Calculated properties

Sc$_2$AgAl$_2$ (P4/mbm, tetragonal) by r2SCAN meta-GGA => λ$_{dip}$ (reflectance) 650 nm, reflectivity at the dip wavelength 48 %
In5GaSn (Imma) by r2SCAN meta-GGA => plasma energy 6.34 eV, v$_F$,rms 9.14 ×10⁵ m/s, ρ$_{0λ}$ product 12.0 ×10⁻¹⁶ Ω m², minimum plasma frequency 5.70 eV, maximum plasma energy ħω_p 7.00 eV, ρ × λ (best axis) 10.2 ×10⁻¹⁶ Ω m²
Y$_2$Se$_2$S (Immm, orthorhombic) by r2SCAN+rVV10 => band gap pressure coefficient -63.6 meV/GPa, calculated band-gap deformation potential dE_g/d ln V 3.00 eV, calculated rate of change of the minimum vertical gap with the natural logarithm of volume 2.20 eV, bulk modulus 47.1 GPa
K$_3$Sr$_2$PdO$_6$ (C2/m, monoclinic) by r2SCAN meta-GGA => first-neighbor distance r(Pd–O) 2.05 Å, first-neighbor distance r(Sr–O) 2.48 Å, first-neighbor distance r(K–O) 2.63 Å
MgCoPdO$_4$ (Imma, orthorhombic) by r2SCAN+U => K/G 3.03, compressional wave velocity 6.52 km s⁻¹, transverse sound velocity 3.12 km s⁻¹, average acoustic velocity 3.51 km s⁻¹, Debye temperature 469 K, minimum phonon thermal conductivity 1.4 W m-1 K-1
SmRu$_2$P$_2$ (I4/mmm, tetragonal) by r2SCAN meta-GGA => formation energy per atom -1.14 eV atom⁻¹
V$_2$O$_3$F (Cmcm, orthorhombic) by r2SCAN+U => calculated minimum direct energy gap 0.71 eV
Ba$_3$Ti$_4$O$_9$ (C2, monoclinic) by r2SCAN+U => electron band mass 3.50 m_0
Zr$_3$Co$_2$ (C2/m, monoclinic) by r2SCAN meta-GGA => average Zr Bader charge 1.07 e, average Co Bader charge -1.61 e
Cs$_2$RbZnF$_6$ (Fm$\bar{3}$m, cubic) by r2SCAN meta-GGA => formation energy per atom -2.63 eV atom⁻¹
K$_3$LiAs$_2$O$_7$ (C222$_1$, orthorhombic) by r2SCAN meta-GGA => 3p orbital population per K atom (occupied states) 6.0, VBM-referenced center of mass of the occupied K 3p partial DOS -11.02 eV, 4s orbital population per As atom (occupied states) 0.5, VBM-referenced center of mass of the occupied As 4s partial DOS -7.64 eV, 4p orbital population per As atom (occupied states) 1.2, VBM-referenced center of mass of the occupied As 4p partial DOS -3.91 eV
C$_{14}$H$_{12}$N$_2$O$_{10}$Zn (P2$_1$/c, monoclinic) by r2SCAN+rVV10 => energy above the convex hull 174 meV/atom, energy of cohesion 5.12 eV atom⁻¹, mass per unit volume 2.01 g/cm^3
C$_{12}$H$_7$Br$_2$N (P2$_1$, monoclinic) by r2SCAN+rVV10 => valence-band separation E$_{v1}$ − E$_{v2}$ 0.00 eV
Tl$_2$PbMgBr$_6$ (P2$_1$/c, monoclinic) by r2SCAN+rVV10 => first-neighbor distance r(Mg–Br) 2.67 Å, first-neighbor distance r(Pb–Br) 2.99 Å, first-neighbor distance r(Tl–Br) 3.26 Å
åkermanite (dicalcium magnesium disilicate) by r2SCAN meta-GGA => mean Ca Bader volume 12.5 Å3, mean Mg Bader volume 4.8 Å3, mean Si Bader volume 2.8 Å3, mean O Bader volume 16.7 Å3
LaCuGaGe$_2$ (I$\bar{4}$m2, tetragonal) by r2SCAN meta-GGA => unscreened free-carrier plasma energy ħω_p 5.04 eV, smallest eigenvalue of the unscreened plasma frequency tensor 4.14 eV, lowest volume plasmon energy E$_p$ 14.21 eV, plasmonic FOM (−Re ε/Im ε) at 633 nm 0.07, fraction of incident sunlight absorbed by an opaque specimen 40 %, T$_{vis}$ of a 10 nm film 21 %
BaSrAu (P3m1, trigonal) by r2SCAN+rVV10 => 5p orbital population per Ba atom (occupied states) 6.0, Ba 5p-band center vs. E$_F$ (occupied states) -14.48 eV, 5d orbital population per Au atom (occupied states) 9.9, Au 5d-band center vs. E$_F$ (occupied states) -4.94 eV
BaNiSi$_3$ (I4mm, tetragonal) by r2SCAN meta-GGA => plasma energy 4.48 eV, v$_F$,rms 6.23 ×10⁵ m/s, ρ$_{0λ}$ product 16.0 ×10⁻¹⁶ Ω m², minimum plasma frequency 3.28 eV, maximum plasma energy ħω_p 4.98 eV, ρ × λ (best axis) 13.3 ×10⁻¹⁶ Ω m²
BaGa$_2$Bi$_2$ (I4/mmm, tetragonal) by r2SCAN+rVV10 => Bi 6s-band center vs. E$_F$ (occupied states) -10.95 eV, 6p orbital population per Bi atom (occupied states) 3.5, Bi 6p-band center vs. E$_F$ (occupied states) -2.70 eV
Sc$_2$AuSe (Cmcm, orthorhombic) by r2SCAN meta-GGA => average Sc Bader charge 1.65 e, average Au Bader charge -1.81 e, average Se Bader charge -1.49 e
Fr2NpBr6 (Fm-3m) by r2SCAN+U => Np-projected spin moment magnitude from a calculation with spin-orbit coupling 2.84 Bohr magnetons
Sr$_2$LaN$_2$ (R$\bar{3}$m, rhombohedral) by r2SCAN+rVV10 => 5d orbital population per La atom (occupied states) 1.4, La 5d-band center vs. E$_F$ (occupied states) -2.14 eV, 4f orbital population per La atom (occupied states) 0.2, La 4f-band center vs. E$_F$ (occupied states) -1.62 eV, 2p orbital population per N atom (occupied states) 4.4, N 2p-band center vs. E$_F$ (occupied states) -1.77 eV
Li$_2$PdO$_3$ (C2/m, monoclinic) by r2SCAN meta-GGA => formation energy per atom -1.44 eV atom⁻¹
HgSnS (Cmcm, orthorhombic) by HSE06 hybrid DFT => calculated SOC-corrected band gap 0.00 eV
Nb$_8$Ir (I4/mmm, tetragonal) by r2SCAN meta-GGA => 4d orbital population per Nb atom (occupied states) 4.2, Nb 4d-band center vs. E$_F$ (occupied states) -1.84 eV, 5d orbital population per Ir atom (occupied states) 7.8, Ir 5d-band center vs. E$_F$ (occupied states) -3.51 eV
La$_4$Ir$_3$ (I$\bar{4}$3d, cubic) by r2SCAN meta-GGA (remark: metallic, and in good metals electrons carry most of the heat) => K/G 3.73, compressional wave velocity 3.09 km s⁻¹, transverse sound velocity 1.37 km s⁻¹, average acoustic velocity 1.55 km s⁻¹, Debye temperature 156 K, minimum phonon thermal conductivity 0.37 W m-1 K-1
MgSc$_3$S$_4$ (I4/mmm, tetragonal) by r2SCAN meta-GGA (remark: metallic, and in good metals electrons carry most of the heat) => K/G 1.63, compressional wave velocity 7.31 km s⁻¹, transverse sound velocity 4.25 km s⁻¹, average acoustic velocity 4.71 km s⁻¹, Debye temperature 538 K, minimum phonon thermal conductivity 1.3 W m-1 K-1
TiSnTe$_6$ (C2/m, monoclinic) by r2SCAN+rVV10 => C46 -2.0 GPa
TiSb$_2$ (titanium diantimonide) (C2/m, monoclinic) by r2SCAN meta-GGA => reflectance at 450 nm 50 %, reflectance at 550 nm 51 %, reflectance at 633 nm 50 %, reflectance at 650 nm 50 %
MnUSe$_4$ (P2/m, monoclinic) by r2SCAN+rVV10 => D(E$_F$) 0.29 per eV per atom
CoZnSb6 (C2/m) by r2SCAN+rVV10 => 3d-projected local density of states at the Fermi level per eV per cobalt atom 0.54, 3d-projected local density of states at the Fermi level per eV per zinc atom 0.035, 5s-projected local density of states at the Fermi level per eV per antimony atom 0.041, 5p-projected local density of states at the Fermi level per eV per antimony atom 0.34
Zr$_2$MnGe$_2$ (P4/mbm, tetragonal) by r2SCAN meta-GGA => mean imaginary dielectric constant ε₂ due to interband transitions at wavelengths of 800 to 2500 nm 29